We ran SCAN on TiHf2NbO8 (Pmmm) (+1.2% biaxial strain in the (100) plane) (remark: doubtful) and found that its density of states within about 0.4 eV of the Fermi level is 0.221 states/eV per atom and its spin polarisation near the Fermi level is 35.39 %.